Q: What does r2SCAN-D4//ωB97X-D3(BJ) give for the gas-phase dissociative electron attachment e⁻ + SnCl2(SMe2) → SnCl(SMe2) + Cl⁻ (remark: not checked against measurements)?
A: The thermodynamic energy threshold E$_{thr}$ at 0 K is 0.47 eV.

Task: estimate the r2SCAN-D4//ωB97X-D3(BJ) result for electron-induced heterolytic cleavage of gas-phase GeF into the Ge cation and the F anion (remark: not checked against measurements).
Answer: thermodynamic energy threshold E$_{thr}$ at 0 K 10.00 eV

Task: estimate the ωB97M-V//ωB97X-D3(BJ) result for the gas-phase dissociative ionization e⁻ + PdCl2(PMe3) → PdCl(PMe3) + Cl⁺ + 2 e⁻ (remark: not checked against measurements).
Answer: thermodynamic energy threshold E$_{thr}$ at 0 K 16.18 eV

Q: What does PBE0-D3(BJ)//ωB97X-D3(BJ) give for the gas-phase dissociative electron attachment e⁻ + SiMe3(NiPr2) → SiMe3 + NiPr2⁻ (remark: not checked against measurements)?
A: The thermodynamic energy threshold E$_{thr}$ at 0 K is 3.08 eV.

Task: estimate the r2SCAN-D4//ωB97X-D3(BJ) result for the reaction Ti(SiH$_3$)Cl$_3$(g) + e⁻ → TiCl$_3$⁻(g) + SiH$_3$⁺(g) + e⁻ (remark: not checked against measurements).
Answer: thermodynamic energy threshold E$_{thr}$ at 0 K 8.23 eV

Q: What does PBE0-D3(BJ)//ωB97X-D3(BJ) give for dissociative ionization of gaseous LaCl$_2$Br into LaCl$_2$ + Br⁺ + 2 e⁻ by electron impact (remark: not checked against measurements)?
A: The thermodynamic energy threshold E$_{thr}$ at 0 K is 16.37 eV.

Task: estimate the r2SCAN-D4//ωB97X-D3(BJ) result for electron-impact ion-pair formation from gas-phase BH(OH)$_2$ giving B(OH)$_2$⁺ and H⁻ (remark: not checked against measurements).
Answer: thermodynamic energy threshold E$_{thr}$ at 0 K 10.52 eV

Q: What does r2SCAN-D4//ωB97X-D3(BJ) give for the gas-phase dissociative ionization e⁻ + PH(tBu) → P(tBu)⁺ (rearranged) + H + 2 e⁻ (remark: not checked against measurements)?
A: The thermodynamic energy threshold E$_{thr}$ at 0 K is 10.18 eV.